Relaxed structures from a DFT study of gaseous P(OH)(OiPr)2; name: hydroxydiisopropoxyphosphine

They can include metastable forms and fragments. An ion may have rearranged or come apart. Learned potentials proposed many of the starting structures.

The neutral form of P(OH)(OiPr)2 (6 C, 15 H, 3 O and 1 P atoms, singlet), relaxed in ωB97X-D3(BJ):
25
pbc="F F F"
P -0.542 -1.168 0.851
O -2.113 -1.514 1.062
H -2.653 -1.227 0.309
C 1.198 -2.777 -2.002
C 0.827 -1.447 -1.365
C 0.729 -0.305 -2.366
O -0.449 -1.607 -0.712
H 1.26 -3.568 -1.24
H 0.435 -3.067 -2.741
H 2.17 -2.704 -2.514
H 1.584 -1.191 -0.599
H 0.443 0.626 -1.856
H -0.033 -0.535 -3.127
H 1.695 -0.153 -2.874
C 0.657 2.41 1.255
C -0.27 1.303 1.734
C -1.578 1.825 2.311
O -0.55 0.451 0.607
H 0.168 2.998 0.463
H 0.914 3.087 2.085
H 1.588 1.986 0.849
H 0.25 0.701 2.503
H -2.22 0.992 2.635
H -2.123 2.407 1.551
H -1.387 2.477 3.179

The cation of P(OH)(OiPr)2 (6 C, 15 H, 3 O and 1 P atoms, charge +1, doublet), relaxed in ωB97X-D3(BJ):
25
pbc="F F F"
P -0.664 -0.923 0.469
O -2.059 -1.286 1.094
H -2.337 -2.217 1.074
C 1.75 -1.375 -1.542
C 0.386 -0.922 -2.02
C -0.06 -1.526 -3.332
O -0.652 -1.344 -1.014
H 2.025 -0.909 -0.582
H 1.786 -2.47 -1.439
H 2.507 -1.074 -2.281
H 0.315 0.176 -2.044
H -1.077 -1.199 -3.593
H -0.032 -2.624 -3.288
H 0.624 -1.191 -4.127
C 0.312 0.889 2.906
C -0.656 1.4 1.859
C -0.451 2.842 1.454
O -0.476 0.601 0.596
H 1.353 1 2.566
H 0.187 1.476 3.828
H 0.123 -0.167 3.162
H -1.7 1.217 2.156
H -1.148 3.132 0.656
H 0.582 3.01 1.114
H -0.639 3.485 2.326

The anion of P(OH)(OiPr)2 (6 C, 15 H, 3 O and 1 P atoms, charge -1, doublet), relaxed in ωB97X-D3(BJ):
25
pbc="F F F"
P 0.933 -0.747 2.271
O -0.301 -1.44 1.672
H -0.763 -1.696 0.094
C 0.178 -2.705 -2.811
C 0.355 -1.982 -1.478
C 1.017 -0.614 -1.657
O -0.919 -1.868 -0.877
H -0.278 -3.695 -2.653
H -0.491 -2.122 -3.467
H 1.145 -2.837 -3.327
H 1.014 -2.595 -0.829
H 1.143 -0.118 -0.683
H 0.386 0.028 -2.296
H 2.011 -0.711 -2.127
C -0.086 2.932 2.55
C -0.372 1.573 1.915
C -1.066 1.7 0.561
O 0.86 0.88 1.773
H 0.593 3.515 1.905
H -1.016 3.51 2.693
H 0.401 2.798 3.529
H -1.035 0.995 2.588
H -1.268 0.704 0.144
H -0.418 2.247 -0.147
H -2.02 2.248 0.657

The neutral form of P(OiPr)2 (6 C, 14 H, 2 O and 1 P atoms, doublet), relaxed in ωB97X-D3(BJ):
23
pbc="F F F"
P -0.769 -0.439 1.905
C 1.766 1.812 -0.027
C 0.398 1.614 0.606
C -0.098 2.84 1.358
O 0.507 0.5 1.523
H 2.513 2.047 0.748
H 2.088 0.902 -0.554
H 1.738 2.642 -0.75
H -0.333 1.343 -0.176
H -1.078 2.642 1.818
H -0.203 3.697 0.673
H 0.613 3.112 2.154
C -0.397 -3.123 -0.137
C -0.446 -1.642 -0.485
C -0.996 -1.373 -1.877
O -1.305 -0.956 0.456
H 0.267 -3.66 -0.833
H -1.404 -3.563 -0.2
H -0.016 -3.267 0.886
H 0.566 -1.211 -0.401
H -2.021 -1.765 -1.963
H -0.368 -1.86 -2.639
H -1.021 -0.292 -2.085

The cation of P(OiPr)2 (6 C, 14 H, 2 O and 1 P atoms, charge +1, singlet), relaxed in ωB97X-D3(BJ):
23
pbc="F F F"
P -1.614 0.597 0.292
C -0.288 -0.171 -3.005
C -1.148 -0.813 -1.939
C -1.021 -2.315 -1.823
O -0.689 -0.24 -0.617
H -0.596 -0.555 -3.988
H 0.773 -0.42 -2.852
H -0.406 0.923 -3.015
H -2.204 -0.512 -2.049
H -1.647 -2.712 -1.01
H -1.357 -2.773 -2.765
H 0.026 -2.606 -1.65
C 0.663 0.601 3.41
C 0.652 0.677 1.901
C 1.506 1.774 1.302
O -0.782 0.971 1.513
H -0.019 -0.179 3.778
H 1.682 0.348 3.741
H 0.382 1.567 3.854
H 0.874 -0.297 1.443
H 1.44 1.788 0.204
H 2.556 1.589 1.575
H 1.216 2.758 1.7

The anion of P(OiPr)2 (6 C, 14 H, 2 O and 1 P atoms, charge -1, singlet), relaxed in ωB97X-D3(BJ):
23
pbc="F F F"
P -0.861 -1.622 0.71
C 1.715 -0.804 2.82
C 1.238 -0.145 1.527
C 1.651 1.323 1.442
O -0.174 -0.217 1.435
H 1.287 -0.279 3.691
H 1.368 -1.849 2.832
H 2.817 -0.792 2.904
H 1.682 -0.692 0.672
H 1.306 1.761 0.493
H 2.748 1.436 1.506
H 1.193 1.894 2.268
C -1.28 1.079 -1.333
C -1.586 -0.398 -1.59
C -1.578 -0.728 -3.082
O -0.642 -1.235 -0.95
H -2.012 1.733 -1.841
H -0.27 1.324 -1.705
H -1.304 1.275 -0.251
H -2.589 -0.617 -1.171
H -0.579 -0.533 -3.509
H -2.318 -0.12 -3.631
H -1.811 -1.794 -3.237

The neutral form of P(OH)(OiPr) (3 C, 8 H, 2 O and 1 P atoms, doublet), relaxed in ωB97X-D3(BJ):
14
pbc="F F F"
P 0.844 -1.708 1.475
O 0.361 -1.634 3.031
H -0.46 -1.133 3.146
C -1.146 -0.237 -1.021
C 0.247 -0.023 -0.447
C 0.775 1.388 -0.649
O 0.211 -0.28 0.973
H -1.487 -1.267 -0.835
H -1.15 -0.06 -2.108
H -1.861 0.458 -0.552
H 0.946 -0.74 -0.918
H 1.779 1.491 -0.211
H 0.107 2.116 -0.162
H 0.833 1.629 -1.722

The cation of P(OH)(OiPr) (3 C, 8 H, 2 O and 1 P atoms, charge +1, singlet), relaxed in ωB97X-D3(BJ):
14
pbc="F F F"
P 1.413 -0.329 -2.049
O 0.114 0.198 -2.751
H 0.103 0.238 -3.725
C 0.473 0.905 1.462
C -0.102 0.199 0.259
C -0.902 -1.05 0.549
O 1.108 -0.248 -0.57
H 1.069 0.216 2.077
H -0.364 1.279 2.072
H 1.091 1.766 1.171
H -0.645 0.887 -0.403
H -0.311 -1.771 1.133
H -1.265 -1.528 -0.372
H -1.781 -0.762 1.146

The anion of P(OH)(OiPr) (3 C, 8 H, 2 O and 1 P atoms, charge -1, triplet), relaxed in ωB97X-D3(BJ):
14
pbc="F F F"
P 1.497 -1.153 3.197
O 0.011 -0.902 2.853
H -0.803 -0.846 1.361
C -0.369 -0.307 -1.786
C -0.03 -0.212 -0.301
C 0.276 1.225 0.125
O -1.121 -0.742 0.425
H -0.569 -1.353 -2.067
H 0.457 0.075 -2.41
H -1.276 0.284 -2.003
H 0.876 -0.821 -0.104
H 0.503 1.25 1.202
H -0.598 1.872 -0.068
H 1.145 1.629 -0.424
